CH3 on Al/Sc-terminated Al3Sc(111) with 5.2 preadsorbed I atoms/nm², slab area 1.16 × 10⁻¹⁴ cm² per cell by rev-vdW-DF2 → d_min(C–Al), adsorbate C to surface Al 2.08 Å, d_min(C–Sc), adsorbate C to surface Sc 2.60 Å, d_min(H–Sc), adsorbate H to surface Sc 2.29 Å, largest C-H bond length inside the adsorbate 1.11 Å
CHCC* on Al/Ir-terminated IrAl(110) precovered with 15.6 Al*/nm², slab area 1.02 × 10⁻¹⁴ cm² per cell by rev-vdW-DF2 (remark: the surface itself rearranges) → d_min(C–Al), adsorbate C to surface Al 2.03 Å, maximum C-C bond length within the adsorbate 1.33 Å, C-H bond length of the adsorbed species 1.09 Å
CH3 adsorbed on the CH2CHCH2-precovered (3.2 nm⁻²), Al/Ni-terminated NiAl(110) surface, slab area 0.94 × 10⁻¹⁴ cm² per cell by rev-vdW-DF2 → d_min(C–Al), adsorbate C to surface Al 2.19 Å, d_min(C–Ni), adsorbate C to surface Ni 2.27 Å, C-H bond length of the adsorbed species 1.11 Å
CH2 adsorbate on Al-terminated Al3Ti(110) bearing 12.1 C atoms nm⁻², slab area 1.4 × 10⁻¹⁴ cm² per cell by rev-vdW-DF2 (remark: the surface itself rearranges; the layer rearranges into a lower form than its reference; an adsorbed state may be short-lived; the search may have missed a lower arrangement of the layer; may include a further rebuilding of the surface) → d_min(C–Al), adsorbate C to surface Al 1.98 Å, C-H bond length of the adsorbed species 1.10 Å